Task: estimate the r2SCAN+rVV10 result for the reaction AsH3(g) → AsH2* + H* (dissociative adsorption; AsH2 goes to the Si atom and H to the Ge atom) at the two atoms of one dimer (bare Si and bare Ge) on clean Si0.5Ge0.5(001)-(2×1) strained to Si (−2.0%) (2.36 nm² cell) (remark: one random arrangement of the alloy).
Answer: bond distance of the new As-Si bond in the product state 2.38 angstrom and bond distance of the new H-Ge bond in the product state 1.54 angstrom